With HSE, we obtain for Ca incorporated on the Si sublattice in beta-Si₃N₄ in No. 176 (charge -2) (remark: its small supercell probably lowers the symmetry) a Ca–N distance to the 2 nearest N neighbors of 2.11 Å, a harmonic calcium–nitrogen stretch constant for the 2 closest nitrogen atoms of 12.1 eV/Å², a distance from Ca to each of its 3rd to 4th closest N neighbors of 2.13 Å and a Ca–N bond-stretching force constant k (3rd–4th closest N atoms) of 11.0 eV/Å².
With r²SCAN, we obtain for Ca incorporated on the Ga sublattice in GaN (charge -1) a Ca–N distance to the 3 nearest N neighbors of 2.22 Å, a harmonic calcium–nitrogen stretch constant for the 3 closest nitrogen atoms of 8.1 eV/Å², a distance between Ca and its 4th closest N neighbour of 2.25 Å and a spring constant along the line from calcium to the 4th closest nitrogen atom of 7.1 eV/Å².